## nickel monosilicide in Pnma, Nb<sub>Si</sub>
DFT (r2SCAN) results
remark: not checked against measurements
formation energy relative to the most stable Nb site in the extreme Ni-rich limit, where a native defect has zero formation energy: 0.00 eV
formation energy relative to the most stable Nb site in the extreme Si-rich limit, where a native defect has zero formation energy: 2.86 eV
E<sub>f</sub> − E<sub>f</sub>,min for Nb sites at mid-range chemical potentials: 0.76 eV

## ruthenium monoaluminide in Pm-3m, Nb<sub>Al</sub>
DFT (r2SCAN) results
remark: not checked against measurements
formation energy relative to the most stable Nb site in the extreme Ru-rich limit, where a native defect has zero formation energy: 0.00 eV
formation energy relative to the most stable Nb site in the extreme Al-rich limit, where a native defect has zero formation energy: 0.00 eV
E<sub>f</sub> − E<sub>f</sub>,min for Nb sites at mid-range chemical potentials: 0.00 eV

## TiSi2 in Fddd, Nb on Si's site, with a the shortest axis and c the longest
RPBE results
remark: not checked against measurements
formation energy relative to the most stable Nb site in the extreme Ti-rich limit, where a native defect has zero formation energy: 0.66 eV
formation energy relative to the most stable Nb site in the extreme Si-rich limit, where a native defect has zero formation energy: 5.71 eV
E<sub>f</sub> − E<sub>f</sub>,min for Nb sites at mid-range chemical potentials: 3.19 eV

## cobalt disilicide in Fm-3m, Nb<sub>Si</sub>
DFT (r2SCAN) results
remark: not checked against measurements
formation energy relative to the most stable Nb site in the extreme Co-rich limit, where a native defect has zero formation energy: 0.04 eV
formation energy relative to the most stable Nb site in the extreme Si-rich limit, where a native defect has zero formation energy: 0.51 eV
E<sub>f</sub> − E<sub>f</sub>,min for Nb sites at mid-range chemical potentials: 0.28 eV

## Al3Sc in Pm-3m, Nb on Sc's site
DFT (r2SCAN) results
remark: not checked against measurements
formation energy relative to the most stable Nb site in the extreme Al-rich limit, where a native defect has zero formation energy: 0.00 eV
formation energy relative to the most stable Nb site in the extreme Sc-rich limit, where a native defect has zero formation energy: 0.54 eV
E<sub>f</sub> − E<sub>f</sub>,min for Nb sites at mid-range chemical potentials: 0.00 eV